formula & space group & case & method & remark & result \\
\hline
SiCl$_{4}$(a) → SiCl$_{3}$(a) + Cl(a) on the Si-terminated (110) face of Mo$_{3}$Si & - & - & harmonic transition-state theory on RPBE//rev-vdW-DF2 & DFT didn't follow the whole path; the reactant is unbound in this method, so this means little & log10 k$_{fwd}$ (s⁻¹) at 200 °C 5.6; log10 k$_{fwd}$ (s⁻¹) at 300 °C 6.7; log10 k$_{fwd}$ (s⁻¹) at 400 °C 7.5 \\
bare Si(100) in the p(2×2) buckled-dimer reconstruction & - & N atom (in C6H16NSi; bonded to 2 C and Si, and to Si of the surface) of reacted SiH3(NiPr2) (split into C6H16NSi (on Si) and H (on Si)), adsorption density 0.85 nm⁻² & r2SCAN ΔSCF on r2SCAN+rVV10 geometries & not checked against measurements; other products may be lower & N 1s binding energy shift relative to N bonded to 2 C and Si in gas-phase SiH$_{3}$(NiPr$_{2}$) 1.38 eV; initial-state part of the N 1s shift (relative to N bonded to 2 C and Si in gaseous SiH3(NiPr2)) 3.64 eV; final-state (screening) part of the N 1s shift (relative to N bonded to 2 C and Si in gaseous SiH3(NiPr2)) -2.26 eV \\
amorphous In-Ga-Zn-O (In:Ga:Zn = 4:1:1) & - & O atom (bonded to 2 In and 2 Zn; 3.50 Å from the defect) at interstitial H (charge -1; as a hydroxyl; nearest metals In at 2.3 Å, Zn at 2.4 Å, In at 2.6 Å, In at 2.7 Å and In at 3.4 Å) & r2SCAN & such values missed their lab check; a learned potential made the glass; it may ionize in a larger cell; metals trap two of the electrons, and in HSE06 such forms are almost never as stable as charge +1; includes a lasting rearrangement of the glass & C_Q (e²qQ/h) of ¹⁷O 1.31 MHz; EFG tensor asymmetry 0.68 \\
the gas-phase reaction Al(acac)3 + H2O → Al(OH)(acac)2 + Hacac & - & acac: acetylacetonato & ωB97M-V//PBE0-D3(BJ) & not checked against measurements & reaction enthalpy at 298 K 83.9 kJ/mol; ΔG$_{rxn}$ at 298 K and 1 bar 63 kJ/mol; ΔG$_{rxn}$ at 500 K and 1 bar 48 kJ/mol; ΔG$_{rxn}$ at 700 K and 1 bar 33 kJ/mol \\
otherwise clean Si(001)-2×1, with one C atom just under the site & - & reaction SiH2* → SiH* + H* (decomposition of an adsorbed fragment; the group's H moves to a surface Si atom that is two bonds from its site) bridging the two atoms of one dimer (Si and Si), 2.36 nm² cell & r2SCAN+rVV10 & - & zero-point correction to ΔE$_{rxn}$ 0.00 eV \\
intermediate complex on the reactant side of the transition state for the gas-phase insertion MoCl$_{5}$ + SiCl$_{2}$ → Mo(SiCl$_{3}$)Cl$_{4}$ & - & spin doublet & PBE0-D3(BJ)//ωB97X-D3(BJ) & not checked against measurements & H − H(separated reactants) at 298 K -56.0 kJ/mol \\
surface reaction H$_{2}$(ads) → 2 H(ads) on Si-terminated PtSi(011) (lattice constants b < a < c) & - & - & harmonic transition-state theory on r2SCAN+rVV10//rev-vdW-DF2 & the same calculation in rev-vdW-DF2 missed its lab check on barriers & log10 k$_{fwd}$ (s⁻¹) at 200 °C 7.4; log10 k$_{fwd}$ (s⁻¹) at 300 °C 7.8; log10 k$_{fwd}$ (s⁻¹) at 400 °C 8.0; log10 of the reverse rate constant in s⁻¹ at 300 °C, per site at unit coverages -2.7; log10 of the reactive sticking coefficient at 300 °C -4.0 \\
first transition state in the aqueous cleavage of the Si-Si bond of Si(OH)3-SiH3 (a cluster model of silicon) by HF & - & 2 further explicit waters, etchant at 1 mol/L, associative path; at this point: Si-F forms and 2 H transfers & ωB97M-V/SMD//B3LYP-D4 & - & Si–Si(leaving group) Wiberg bond index 0.87; net atomic charge of the silicon centre from intrinsic atomic orbitals 1.55 e; charge of the departing Si atom in the intrinsic atomic orbital basis 0.27 e; Wiberg index for the partially formed Si-F bond 0.35 \\
short-circuited SrVO$_{3}$/PbTiO$_{3}$/SrVO$_{3}$ (001) capacitor with a tetragonal P4mm film and SrO-terminated electrodes & - & 17 cation layers, TiO$_{2}$-terminated, cubic perovskite SrVO$_{3}$ strained to match the film, abrupt interfaces, single domain & spin-polarized r2SCAN+rVV10 on geometries relaxed without spin & the same calculation in r2SCAN+rVV10 missed its lab check; sensitive to spin; carriers spilled into the film in r2SCAN+rVV10, so barriers and fields reflect a pinned band edge, not the interface; includes any change in the interface's bonding & change in electron barrier height on polarisation reversal (pointing away from the electrode minus towards it) 1.62 eV \\
Ru(0001) with 8.9 F per nm² on its terrace & - & etch step *RuO + *F → RuOF(g) (the Ru is an adatom, and takes F from the terrace), 1.01 nm² cell & rev-vdW-DF2//r2SCAN+rVV10 & not checked against measurements; a structure isn't fully relaxed; its electronic state is in doubt; the open-shell product is less sure & overall barrier height with desorption, max(E$_{j}$ − E$_{i}$) for state j after state i 4.52 eV \\
gas-phase reaction of Ir(acac)(CO)2 with SiH2I2 to give IrI(CO)2 and SiH2IOC(CH3)(CHC(CH3)(O)) by ligand exchange & - & acac: acetylacetonate & ωB97M-V//ωB97X-D3(BJ) & not checked against measurements & H(TS) − ΣH(isolated starting reactants) at 298 K for step 1 of 2 on the singlet path 65.2 kJ/mol \\
AlN(10-10), with one NH2 on each top Al and one H on each top N & - & C atom (in C4H10Al; bonded to 3 H and C; one of 2 alike) of the adsorbed product of the step N-H* + AlEt3 → N-AlEt2* + C2H6, coverage 1.08 per nm² & r2SCAN ΔSCF on r2SCAN+rVV10 geometries & its lab check passed, but had no case like this; the product may have lower forms & C 1s binding energy (referenced to the vacuum level of the adsorbate-free surface, calibrated to one measured line) 288.95 eV \\
gaseous RhCp(PH3) & - & name: (cyclopentadienyl)(phosphine)rhodium & ωB97M-V without VV10//ωB97X-D3(BJ) & not checked against measurements; a ground state's spin is unsure & isotropic static electronic polarizability 18.1 Å^3 \\
a Si dangling bond (backed by two C and one N) near the interface of nitrided SiO2 on 4H-SiC(11-20) & - & 0.6 Å into the 4H-SiC from interface 2, total charge 0, reaction: Si-H + H′2 → Si-H′ + HH′ & HISS + transition-state theory with a kT/h prefactor & one path at one site in one model; the same calculation in HSE06 missed its lab check & log10 of the ZPE-corrected forward rate constant in s⁻¹ at 125 °C -15.7; log10 of the ZPE-corrected forward rate constant in s⁻¹ at 400 °C -3.8; log10 k$_{r}$ (s⁻¹, ZPE-corrected, T = 125 °C) -22.8; log10 k$_{r}$ (s⁻¹, ZPE-corrected, T = 400 °C) -8.0 \\
amorphous InGaZnO4 & - & O atom (bonded to 2 In and 2 Zn; 3.55 Å from the defect) at an O vacancy holding two H (charge +2; as one H on metal and a hydroxyl; the missing O was bonded to 3 In and 1 Zn; nearest metals In at 2.0 Å, In at 2.3 Å, In at 2.4 Å, Zn at 2.4 Å and Zn at 3.0 Å) & r2SCAN & such values missed their lab check; a learned potential made the glass & C_Q (e²qQ/h) of ¹⁷O 1.47 MHz; EFG tensor asymmetry 0.47 \\
bixbyite In$_{2}$O$_{3}$ & Ia$\bar{3}$, No. 206 & substitutional Co impurity at the In site (Co$_{In}$), charge +1, spin 1/2, on the In site with 6 O at a mean 2.18 Å, about S6 symmetry, nucleus: Co with 6 O at 1.94 Å, part of the defect and with the most spin & r2SCAN on HSE06 geometries & - & ∫(ρ↑ − ρ↓) dV over the atom's Voronoi cell 1.043 electrons \\